AgPaS4Tl2 (P2/m, no. 10) | r2SCAN+rVV10 shifted to the HSE06 gap | calculated absorption onset energy minus bandgap: 0.18 eV | direct absorption edge (α = 10 μm⁻¹): 2.16 eV | absorption coefficient at 589 nm from direct transitions: 8.0 per μm | ideal solar cell efficiency for a 0.5 μm thick absorber with direct absorption only: 27.0 %
Na2InCrSe4 (P2/m) | r2SCAN meta-GGA | electron effective mass mn* (density of states): 1.0 m0 | conduction-band effective DOS at 300 K: 2.6e+19 cm^-3 | gap to the next-higher conduction band in the same spin channel: 0.35 eV | valence-band hole effective mass: 0.84 m0 | hole density-of-states effective mass: 2.5 m0 | hole effective density of states (Nv) at 300 K: 9.6e+19 cm^-3
Ag2Pt3Sr (P6/mmm, no. 191) | r2SCAN meta-GGA | Vzz(Sr): 1.85 ×10²¹ V/m² | EFG asymmetry (Sr): 0.00 | magnitude of e²qQ/h at the Sr site: 13.6 MHz | highest nuclear quadrupole resonance frequency of strontium: 2.27 MHz | Vzz(Ag): -14.7 ×10²¹ V/m² | EFG asymmetry (Ag): 0.00
Ni5Ga3Ge2 (Cmcm) | r2SCAN meta-GGA | shortest Ni–Ga distance: 2.39 Å | shortest Ni–Ge distance: 2.41 Å
Y3ScPt12 (P4/mmm) | r2SCAN meta-GGA | DOS at EF: 0.72 per eV per atom
Cl6Li2ScTl (R-3, no. 148) | r2SCAN+rVV10 | shortest Sc–Cl distance: 2.49 Å | shortest Li–Cl distance: 2.50 Å | shortest Tl–Cl distance: 3.18 Å
Zr2InN (Cmcm) | r2SCAN meta-GGA | volume-normalised absorption cross-section of a small spherical particle in water over 400–700 nm: 15 μm²/μm³ | volume-normalised absorption cross-section of a small spherical particle in water over 700–1350 nm: 5.4 μm²/μm³
C8H5Cl2NO (P2_1/c, no. 14) | r2SCAN+rVV10 shifted to the HSE06 gap | direct absorption edge (α = 1 μm⁻¹): 3.58 eV | calculated absorption onset energy minus bandgap: 0.14 eV | direct absorption edge (α = 10 μm⁻¹): 4.58 eV | absorption coefficient at 589 nm from direct transitions: 0.00 per μm | ideal solar cell efficiency for a 0.5 μm thick absorber with direct absorption only: 0.9 %